| formula | symmetry | system | method | remark | calculated band gap [eV] | lab value |
|---|---|---|---|---|---|---|
| Li1 S8 | Cm | 4.5 GPa | GGA-PBEsol | - | 0.00 | - |
| Co3B (tricobalt boride) | I-42m | - | r²SCAN | - | 0.00 | Co3B (Pnma): band gap 0 eV (a metal, no gap) |
| As3 Ga1 In3 P1 | P4/mmm | (001)-plane biaxial strain: +2.4%, cell clamped out of plane | mTASK | - | 0.00 | - |
| La2 Ni3 Sb4 Zn1 | P-4m2 | uniaxial [110] strain of -0.5% | HSE | - | 0.00 | - |
| Sc2S3 (discandium trisulfide) | Fddd | uniaxial [001] strain of +0.8% | LC-ωPBE | - | 6.72 | unstrained Sc2S3 (Fddd): band gap 2.8 eV |
| Hf5 N8 Sc2 Zr1 | I4/mmm | 6 GPa | HSE | - | 0.00 | - |
| GeF4 (tetrafluorogermane) | C2/c | - | GW (G0W0 from r2SCAN) | - | 10.72 | - |
| Ru3GaC | Pm-3m | on the lattice of Co3GaC | HSE | - | 0.00 | - |
| As1 Se2 | C2/m | 4 GPa | HSE06+D3(BJ) | - | 0.80 | - |
| Ag12 Au1 Cu1 | Cmmm | - | TASK | - | 0.00 | - |
| Ca2 O4 Rh1 | I4/mmm | - | r²SCAN | - | 0.00 | - |
| Mg1 Pb2 Se3 | Immm | - | M08-SO | - | 2.60 | - |
| Cs4RbCuSb2 | R-3m | -1% uniaxial strain along [1-100] | B3LYP | - | 1.57 | - |
| Co1 Fe5 Ge1 Mn1 | P2/m | P2/m ordering, 32% unlike pairs | r²SCAN | - | 0.00 | - |
| Ba1 O1 Se2 | P-42_1m | - | HSE | - | 1.04 | - |
| Co1 Ir1 | Pm-3m | - | HSE | not the ground state | 0.00 | - |
| As1 Co2 In1 P1 | Fmm2 | cell parameters taken from MgCo2AsP | HSE | - | 0.00 | - |
| Ag1 Au2 Sn4 | R-3m | - | HSE12s | - | 0.00 | - |
| Al3 Ge1 Sc2 Si1 | P-1 | (001) biaxial strain, ε = +4.5% | HSE03 | - | 0.00 | - |
| TiNbS | P4/nmm | - | HSE06+D3(BJ) | - | 0.00 | - |
| PuAl3 | Pm-3m | +4.5% biaxial strain in the (001) plane, other dimensions held | DFT-LDA | - | 0.00 | - |
| Au3 Pd4 V1 | Fmmm | - | vdW-DF2 | - | 0.00 | - |
| CaFeIrGe2 | I-4m2 | -0.75% biaxial strain in the (100) plane | HSE | - | 0.00 | - |
| anti-CdI2-type ditantalum carbide | - | - | SCAN | - | 0.00 | band gap 0 eV (a metal, no gap) |